crystal  symmetry  theory  remark  energy of mixing from CaCoAuGe2 and CaCoAgGe2 in the I-4m2 structure [meV/atom]
AuAgCo2Ca2Ge4  C222, orthorhombic  optB86b-vdW  not the ground state; doubtful: it includes the strain energy of another functional's geometry  -0.857